DFT results

Within DFT (r2SCAN), substitutional Te on the O site (TeO) in m-hafnium dioxide (4-fold Hf-coordinated O site, mean distance 2.20 Å, total magnetic moment 1 μB for q = +3 and 0 μB for q = +2, metastable configuration for q = +2) (remark: it has rearranged away from the named sites; one charge is never the lowest (negative U)) is found to have a mass-weighted displacement ΔQ between the charge states (+3/+2) of 3.35 amu^½ Å and a largest displacement of an atom between the charge states (+3/+2) of 0.25 Å.